First-principles data

crystal; space group; system; method; strain normal to the (001) plane [%]
Cu3AgCl4; I-42m; -0.8% biaxial strain in the (001) plane; HSE06; 1.262